{"compound": "cubic boron arsenide(1 1 0)", "system": "film thickness 20.4 Å", "method": "PBE+rVV10L", "electron affinity [eV]": 4.82}
{"compound": "Bi2ScSbSe2Te4", "system": "neutral Sb-on-Bi antisite defect (6-fold site) in a sheet, 20-atom supercell, referenced to the pure elements", "method": "DFT (PBE)", "formation energy [eV]": 0.28}
{"compound": "In2GaP3(0 1 0)", "space_group": "Imm2", "system": "film thickness 18.2 Å", "method": "DFT-LDA", "surface energy [J/m2]": 0.84}
{"compound": "Sc3In4GaBAl3N12", "space_group": "P3", "method": "r2SCAN meta-GGA", "formation energy [eV/atom]": -0.91}
{"compound": "Mg2PtAg", "space_group": "P4/mmm", "method": "DFT (PBEsol)", "remark": "without LO-TO splitting", "highest zone-center phonon frequency [cm-1]": 293}
{"compound": "molybdenum ditelluride", "system": "neutral Mo monovacancy in a sheet, Te-rich limit, 36-atom supercell", "method": "DFT-LDA", "remark": "doubtful: it includes the strain energy of another functional's geometry", "formation energy [eV]": 2.11}
{"compound": "GeCr2SiTe6", "space_group": "R3", "system": "neutral Cr vacancy (site 2 of 2), 30-atom cell", "method": "rVV10", "remark": "doubtful: the moment doesn't fit the electron count, so bands are partly filled on this k-mesh", "net spin moment of the cell [μB]": 12.88, "largest spin moment on one atom [μB]": 2.995}
{"compound": "AgCuAl2", "space_group": "R3m", "method": "DFT (PBE)", "remark": "doubtful", "mean Fermi velocity [10⁵ m/s]": 8.106}
{"compound": "CaMgF4", "space_group": "I41md", "system": "Al-on-Ca substitution, site fraction 1/4", "method": "DFT (PBE)", "remark": "doubtful", "net spin moment of the cell [μB]": 0.407, "largest spin moment on one atom [μB]": 0.044}
{"compound": "In2GaAlN4", "space_group": "I-4", "system": "Si-on-Ga substitution, site fraction 1/4", "method": "MACE-MPA-0 (machine-learned potential)", "substitution energy [eV]": -1.57}
{"compound": "BaSrH3NO6", "space_group": "P-6", "method": "PW91", "remark": "doubtful", "hole mass (harmonic mean over directions) [m_e]": 2.027}
{"compound": "Li3LaCSe(11-20)", "space_group": "P3m1", "system": "film thickness 10.1 Å", "method": "HSE06@PBE", "calculated smallest direct gap [eV]": 1.817}
{"compound": "MoGaAs", "space_group": "Fmm2", "system": "neutral Mo vacancy, under +0.8% of biaxial strain in the (110) plane, 27-atom cell, from the pure elements", "method": "PET-OMat-S (machine-learned potential)", "formation energy [eV]": 1.83}
{"compound": "WZ aluminum arsenide(10-10)", "system": "film thickness 10.4 Å", "method": "PBEsol+D3(BJ)", "remark": "doubtful: it includes the strain energy of another functional's geometry", "surface energy [J/m2]": 0.99}
{"compound": "Ga4AlP5", "space_group": "Cm", "system": "neutral P vacancy (site 4 of 5), 30-atom cell, from the pure elements", "method": "DFT (PBE)", "formation energy [eV]": 3.49}
{"compound": "ScInSi2O7", "space_group": "C2", "method": "DFT (PBEsol)", "volume [Å³/atom]": 11.8}